formula & case & functional & remark & result \\
\hline
tetragonal Ba$_{2}$ZnN$_{2}$ (101)/monoclinic Gd$_{3}$BiO$_{3}$ (001) interface & - & r²SCAN+rVV10 with HSE06 band edges & 4f levels left out & valence-band edge of the film above that of the substrate -1.77 eV; conduction-band edge of the film above that of the substrate -1.20 eV \\
rutile IrO$_{2}$ (101)/triclinic HfZrO$_{4}$ (110) [baddeleyite (110)] & - & r²SCAN+rVV10 & - & minimum distance across the interface d$_{min}$ 2.01 angstrom; interface dipole Δ 1.08 eV \\
GdB6 on β-Ga2O3(001) & - & DFT (r2SCAN) & - & interface energy -0.96 J m⁻² \\
zircon-type HfSiO$_{4}$ (101)/cubic RbHgF$_{3}$ (110) & - & r²SCAN+rVV10 & - & ideal work of separation 1.40 J m⁻²; minimum distance across the interface d$_{min}$ 2.01 angstrom; interface dipole Δ -0.07 eV \\
Pnnm RuSb2(010) on Fm-3m KCl(100) & - & r²SCAN+rVV10 with HSE06 band edges & - & valence-band edge of the film above that of the substrate 2.17 eV; conduction-band edge of the film above that of the substrate -3.90 eV \\
cubic MnO (100)/tetragonal InGaAs$_{2}$ (100) [zincblende (110)] interface & - & r²SCAN+rVV10 with HSE06 band edges & - & valence-band edge of the film above that of the substrate -0.44 eV; conduction-band edge of the film above that of the substrate 2.01 eV \\
Se substituting for As at the Pd(001)/GaAs(001) interface & 1.56×10¹⁴ per cm² & hybrid DFT (HSE06) & a lone dopant may differ; an idealized interface; the same calculation in r2SCAN failed its lab check on Si and Ge & n-type Schottky barrier height 0.57 eV; Schottky barrier height to p-type material, φ$_{Bp}$ 0.78 eV \\
cubic NdB$_{6}$ (111) contact on cubic ZnSe (110) & - & r²SCAN+rVV10 with HSE06 band edges & this method failed a lab check: a barrier's change between two metals on one substrate; 4f levels left out & n-type SBH 0.81 eV; p-type SBH 1.53 eV \\